Compound & Space group & Case & Theory & Remark & Result & experiment \\
\hline
Au5Pt & #123 & - & HSE06 hybrid DFT & without LO-TO splitting & top optical phonon 158 cm-1 & - \\
RbCaH2F & #123 & +1.6% axial strain in the [100] direction & r2SCAN meta-GGA & - & volume 18.2 Å³/atom & - \\
BaMgH2O2At2 & #8 & - & r2SCAN meta-GGA & - & mean electron mass 0.27 m_e & - \\
TiTaCu2 & P-6m2 & - & r2SCAN+SOC & - & density of states within about 0.2 eV of the Fermi level 0.988 states/eV per atom & - \\
WTiN & P2/m & - & HISS & - & density of states within about 0.2 eV of the Fermi level 0.350 states/eV per atom & - \\
KBrF2 & #194 & - & r2SCAN meta-GGA & - & lowest optical phonon at the zone centre (negative if imaginary) -26.83 cm⁻¹; mean electronic relative permittivity 2.156; long-wavelength refractive index (mean over directions) 1.468; birefringence (extraordinary less ordinary index) 0.222 & - \\
CsRbZn2As2 & P-3m1 & - & DFT (PBEsol) & - & mean electron mass 0.04 m_e & - \\
Pb3Si5 & #25 & - & r2SCAN meta-GGA & - & density of states within about 0.4 eV of the Fermi level 0.227 states/eV per atom; highest zone-centre vibration of the computed cell 449.0 cm⁻¹ & - \\
ZrNiSi & #129 & - & r2SCAN meta-GGA & - & phonon-limited resistivity at 300 K 26.9 μΩ cm & - \\
Ba2AuO2Br & #166 & - & r2SCAN meta-GGA & - & lattice constant a 4.340 Å; lattice constant c 29.91 Å; density 5.958 g/cm³; mean distance to the nearest neighbour 2.436 Å & - \\
TeS & #186 & - & r2SCAN meta-GGA & - & volume 39.8 Å³/atom & - \\
Y2CrN & #166 & - & r2SCAN meta-GGA & doubtful & lattice constant c 23.81 Å & - \\
rhombohedral lithium niobate & #161 & +2.4% [0001]/[1-100] shear strain & r2SCAN meta-GGA & - & lowest optical phonon at the zone centre (negative if imaginary) 154.8 cm⁻¹; mean electronic relative permittivity 4.891; long-wavelength refractive index (mean over directions) 2.212 & unstrained LiNbO3 (R3c): electronic permittivity = 4.5 (single crystal, at 1060 nm, square of refractive index at 1.06 um), refractive index = 2.2 (average index) \\
hexagonal gallium(III) sulfide & - & +2% (11-20) biaxial strain, out-of-plane dimension fixed & HSEsol & - & calculated smallest direct gap 2.728 eV & unstrained Ga2S3 (Cc): band gap = 3.2 eV \\
Pt3Au2Cu & #164 & -1.5% axial strain in the [1-100] direction & DFT-LDA & - & density of states within about 0.2 eV of the Fermi level 0.543 states/eV per atom & - \\
Ta3Pt & #223 & - & DFT (PBEsol) & - & density 18.10 g/cm³; mean distance to the nearest neighbour 2.643 Å; lattice constant a 5.135 Å; mean distance from Ta to its 14 nearest neighbours 2.984 Å & - \\